Ti₂In₅(110) slab (P4/mbm), terminated by 2 In (out of TiIn₂) over Ti (out of TiIn₂) and 2 In by r²SCAN → surface energy σ 1.08 J/m²
A15 V3Ge (Pm-3n), (100) surface, ending in half a plane of V over V2Ge by r²SCAN → surface energy σ 2.35 J/m²
WBe₁₂(110) slab (I4/mmm), terminated by a half layer of Be over 2 Be and 2 Be by r²SCAN → surface energy σ 2.46 J/m²
NbCl4 (C2/m), (20-1) surface, ending in 3 Cl over Cl by r2SCAN+rVV10 → surface energy σ 0.12 J/m²
LaCoO3 (Pnma), (100) surface, ending in O over LaCoO by r²SCAN → surface energy σ 1.55 J/m²
LiSmGe(101̄0) slab (P6̄2m), terminated by Sm over Ge by r²SCAN → surface energy σ 1.25 J/m²
Mg₃Au₂Sn(001) slab (P4/mmm), terminated by a half layer of Sn over Mg by r²SCAN → surface energy σ 0.70 J/m²
CaRuO₄(001) slab (Pbcn), terminated by O over O by r²SCAN → surface energy σ 0.59 J/m²
B2 LaHg(100) slab, terminated by a half layer of Hg over La by r²SCAN → surface energy σ 0.99 J/m²
BaRuRhGe₂(001) slab (I4̄m2), terminated by a half layer of Ba over Ge by r²SCAN → surface energy σ 0.79 J/m²
SrIrP(110) slab (P2₁3), terminated by a half layer of Sr over SrIrP by r²SCAN → surface energy σ 1.19 J/m²
Ni₂CuSn(100) slab (Fm3̄m), terminated by a half layer of Ni over CuSn by r²SCAN → surface energy σ 1.82 J/m²